Computed values

Crystal, Case, Theory, Remark, Result
c-boron nitride, "Hᵢ–C_B, in its lowest form at each charge", DFT-HSE06, not checked against measurements, transition level above the valence band top at a hydrostatic volume change of -1.5% (0/-2) 5.748 eV; transition level above the valence band top at a hydrostatic volume change of +1.5% (0/-2) 5.524 eV; transition level above the valence band top at -2% biaxial strain in the (001) plane in the most favourable orientation (0/-2) 5.526 eV; transition level above the valence band top at +2% biaxial strain in the (001) plane in the most favourable orientation (0/-2) 5.105 eV; transition level above the valence band top at -1% strain under uniaxial stress along [110] in the most favourable orientation (0/-2) 5.587 eV; transition level above the valence band top at +1% strain under uniaxial stress along [110] in the most favourable orientation (0/-2) 5.533 eV
asymmetric 83-degree grain boundary with boundary planes (7̄ 3̄ 2) and (1 3̄ 2) in theta-phase CuAl₂, -, PBEsol + Landauer transport, the same calculation in r2SCAN missed its lab check on pure metals' clean boundaries; a form of nearly equal energy has another resistance, specific resistance 0.688 fΩ m²; mean electron reflection probability (incident from the (-7 -3 2) grain) 39.7 %; mean electron reflection probability (incident from the (1 -3 2) grain) 40.7 %; Landauer conductance per area 0.5844 ×10¹⁵ S/m²
La/Mo co-doped tetragonal ZrO₂ (P42/nmc) with 6.25% La and 3.12% Mo on the cation sites, "stress-free, one quasi-random Zr29La2MoO64 cell", DFT-PBEsol, the same calculation in r2SCAN+rVV10 missed its lab check, mean static permittivity (at fixed strain) 44.2; lowest principal static permittivity (at fixed strain) 23.2; middle principal static permittivity (at fixed strain) 54.1; highest principal static permittivity (at fixed strain) 55.2
the reaction CH3Br* → CH3* + Br* on Si-terminated C49-TiSi2(021) (axes a < c < b), -, harmonic transition-state theory on rev-vdW-DF2, this method missed its lab check on barriers, "log10 of the forward rate constant in s⁻¹ (200 °C) 7.7; log10 of the forward rate constant in s⁻¹ (300 °C) 8.7; log10 of the forward rate constant in s⁻¹ (400 °C) 9.3; log10 of the backward rate constant in s⁻¹ (300 °C, per site at unit coverages) -10.0; log10 of the reaction probability per collision from the gas (300 °C) -3.5"